DFT results

r2SCAN run on La2MgAl7 (space group P-4m2), (110) surface finished: work function Φ = 3.86 eV
r2SCAN run on trigonal VFe3Al2 (space group P-3m1), (11-22) facet finished: work function Φ = 4.16 eV
r2SCAN run on rhombohedral Ca2NiRh3 (space group R-3m), (11-23) facet, spin-unpolarized finished: work function Φ = 3.51 eV
r2SCAN+D3 run on tetragonal Nb3Te2 (space group I4/mmm), (001) facet finished: work function Φ = 3.85 eV
r2SCAN run on La3Au7Ge4 (space group C2/m), (010) surface finished: work function Φ = 3.91 eV
PBEsol run on Cu15CdGa4 (space group P4/mmm), (115) surface finished: work function Φ = 4.82 eV
r2SCAN run on orthorhombic Nd3Cu4Ge4 (space group Immm), (114) facet finished: work function Φ = 3.75 eV
r2SCAN run on tetragonal TaMo2 (space group I4/mmm), (110) facet finished: work function Φ = 4.57 eV
PBEsol run on Hf2Al (space group I4/mcm), (111) surface finished: work function Φ = 4.02 eV
r2SCAN run on monoclinic FeNi5 (space group C2/m), (310) facet finished: work function Φ = 4.93 eV
r2SCAN run on Pd4AlSi (space group Pnma), (112) surface finished: work function Φ = 4.54 eV
r2SCAN+rVV10 run on monoclinic KAg2Te2 (space group P2_1/m), (110) facet finished: work function Φ = 4.44 eV
r2SCAN run on BaPd3Ag2 (space group P6/mmm), (11-21) surface finished: work function Φ = 3.88 eV
r2SCAN+rVV10 run on C15 YFe2 (space group Fd-3m), (100) surface finished: work function Φ = 3.27 eV
r2SCAN run on orthorhombic Mg2Pt5Ge (space group Pbam), (041) facet finished: work function Φ = 4.76 eV
r2SCAN run on LiNd2Si2 (space group P4/mbm), (310) surface finished: work function Φ = 3.27 eV